{"compound": "SrCuNiF6", "space_group": "C2", "system": "(100) surface, 8.1 Å film", "method": "r²SCAN+rVV10", "surface energy [J/m2]": 0.67}
{"compound": "CuCd6InO8", "space_group": "P-42m", "system": "neutral O vacancy (next to 3 Cd and 1 Cu), 32-atom cell", "method": "GGA-PBEsol", "average outward displacement of the defect's nearest neighbors [Å]": -0.306, "maximum host-atom displacement [Å]": 0.338}
{"compound": "Pt2Ni6Ge3Si5", "space_group": "Pm", "system": "neutral vacant Si site (VSi) (site 4 of 5), 32-atom cell, from the pure elements", "method": "HSE", "remark": "doubtful: it includes the strain energy of another functional's geometry", "E_form [eV]": 2.01}
{"compound": "Sc3Hf5P8", "space_group": "R-3m", "system": "substitutional Cl on the P site (ClP) (next to 4 Hf and 2 Sc), 12.5% Cl", "method": "r²SCAN", "average DOS within approximately ±0.4 eV of the Fermi level [states/eV per atom]": 0.303}
{"compound": "Ca2ScO3(001) surface", "space_group": "Immm", "system": "14.8 Å film", "method": "GGA-PBEsol", "work function [eV]": 3.27}
{"compound": "NiAs-type SnCu", "space_group": "P63/mmc", "system": "substitutional In on the Sn site (InSn), 6.25% In", "method": "GGA-PBEsol", "average DOS within approximately ±0.4 eV of the Fermi level [states/eV per atom]": 0.293}
{"compound": "Cd2SnO4", "space_group": "Pbam", "system": "Co substituting for Sn, 1 in 4", "method": "HSE", "lattice parameter a [Å]": 5.532, "lattice parameter b [Å]": 9.884, "unit-cell edge length c [Å]": 3.147, "mean dopant–neighbour distance over the 6 closest atoms [Å]": 1.918, "volume change per atom [%]": -2.958}
{"compound": "NbSnS2Se2", "space_group": "P-3m1", "system": "substitutional vanadium on the Sn site, 1 in 4", "method": "r²SCAN-L", "remark": "doubtful: it includes the strain energy of another functional's geometry", "energy of substitution [eV]": -1.19}